Simulation summary

## low-cristobalite SiO2(101) (single-silanol coverage: 4.9 nm⁻²), band of the bend of OH bonded to Si (the higher in wavenumber of 2 such; one mode per cell) at the reacting site after the step O-H* + Hf(OiPr)4 → O-Hf(OiPr)3* + iPrOH, lateral cell size 1.6 nm²
DFT (PBEsol) results
remark: such values missed their lab check in r2SCAN+rVV10; another conformer than in r2SCAN+rVV10; the product may have lower forms
harmonic wavenumber: 1093 cm^-1